First-principles data

Q: What does DFT-PBE give for C6 Co1 V9 [I4/m, no. 87]?
A: The lattice parameter a is 5.328 Å and the unit-cell edge length c is 10.49 Å.

Q: What does DFT-PBE give for Cs1 F6 Hf1 Rb1 [P3m1, no. 156] (+2% uniaxial strain parallel to [11$\bar{2}$0])?
A: The lattice parameter a is 6.384 Å, the unit-cell edge length c is 5.048 Å, the volumetric mass density is 4.699 g/cm3, the average nearest-neighbor distance ⟨d$_{NN}$⟩ is 2.248 Å, the shortest F nearest-neighbour distance is 2.016 Å and the largest F–ligand distance in the first coordination shell is 2.024 Å.